Compound & System & Functional & Remark & Initial-state ΔBE(Ga 1s) vs. the Ga mean in the defect-free film [eV] & Initial-state gallium 1s core-electron binding energy minus that of the same atom without the defect [eV] \\
\hline
melt-quenched amorphous InGaZnO4 (quench rate 3 K/ps) & Ga atom (with a share of the trapped electrons; neighbours O at 1.88 and 1.88 Å; nearest metal Zn at 2.49 Å; 1.68 Å from the defect) at an O vacancy (charge 0; the missing O was bonded to 1 In, 1 Ga and 2 Zn; nearest metals Ga at 1.7 Å, Zn at 1.7 Å, In at 2.6 Å, Zn at 2.8 Å and Ga at 3.7 Å) & r²SCAN & not checked against measurements; a learned potential made the glass; with the core hole its sign may differ & 0.43 & -0.22 \\